At the PBEsol ΔSCF on r²SCAN+rVV10 geometries level, a surface Ir atom (bonded to H and 9 Ir; 1.2 Å below the adsorbate-free surface's top heavy atom) beside reacted HCl (split into Cl (on Ir) and H (on Ir)) on Ir(111)-(2×2) with 0.25 ML of O in fcc sites (adsorbed at an areal density of 0.98/nm²) (remark: other products may be lower) shows a core-level Ir 4f7/2 binding energy (from the Fermi level, calibrated to one measured line) of 60.40 eV and a core-level Ir 4f7/2 binding-energy shift (relative to the substrate's own line) of -0.41 eV.